Within TASK on r2SCAN+rVV10 geometries, 2H-MoS2 (P63/mmc) with I on 1% of the S sites (3.7×10²⁰ cm⁻³) (bulk layered crystal, periodic array of neutral dopants, at the undoped r2SCAN+rVV10 lattice, no spin-orbit coupling) (remark: not checked against measurements; its carriers are neither clearly free nor bound) is found to have a change in VBM energy due to doping, with the host atom cores as reference of -0.006 eV, a VBM spectral weight of 99 %, a percentage contribution of iodine to the valence band maximum (VBM) of 0.1 % and an energy of the minority-spin valence band edge relative to the majority-spin edge of 0.016 eV.
Within HSE06 on r2SCAN geometries, SiGe (F-43m) with Be on 3.12% of the Ge sites (7.3×10²⁰ cm⁻³) (ordered alloy, periodic array of neutral dopants, at the undoped r2SCAN lattice, no spin-orbit coupling) (remark: not checked against measurements) is found to have a change in VBM energy due to doping, with the host atom cores as reference of 0.220 eV, a VBM spectral weight of 95 %, a percentage contribution of beryllium to the valence band maximum (VBM) of 3.3 %, a ΔE_C on doping (host-core aligned) of 0.087 eV, an unfolded weight at the conduction band edge E_c of 99 % and an atom-projected weight of Be at the conduction band edge E_C of 0.3 %.
Within r2SCAN on r2SCAN+rVV10 geometries, 2H-MoSe2 (P63/mmc) with Br on 1% of the Se sites (3.2×10²⁰ cm⁻³) (bulk layered crystal, periodic array of neutral dopants, at the undoped r2SCAN+rVV10 lattice, no spin-orbit coupling) (remark: not checked against measurements) is found to have a change in VBM energy due to doping, with the host atom cores as reference of -0.013 eV, a VBM spectral weight of 99 %, a percentage contribution of bromine to the valence band maximum (VBM) of 0.1 %, an energy of the minority-spin valence band edge relative to the majority-spin edge of 0.005 eV, a ΔE_C on doping (host-core aligned) of -0.046 eV and an unfolded weight at the conduction band edge E_c of 79 %.
GaN (P63mc) with Bi on 2.78% of the N sites (1.2×10²¹ cm⁻³) (periodic array of neutral dopants, at the undoped r2SCAN lattice, no spin-orbit coupling) was studied in TASK on r2SCAN geometries (remark: not checked against measurements), where its change in VBM energy due to doping, with the host atom cores as reference equals -0.149 eV, its VBM spectral weight equals 79 %, its percentage contribution of bismuth to the valence band maximum (VBM) equals 1.0 %, its ΔE_C on doping (host-core aligned) equals -0.008 eV, its unfolded weight at the conduction band edge E_c equals 92 % and its atom-projected weight of Bi at the conduction band edge E_C equals 0.8 %.